Mo3Ru (P4/mmm, no. 123) (with the lattice vectors of Ta3Ru) was studied in LDA (VWN), where its density of states within about 0.2 eV of the Fermi energy equals 1.315 states/eV per atom and its Fermi-surface average of v_F equals 3.019 10⁵ m/s.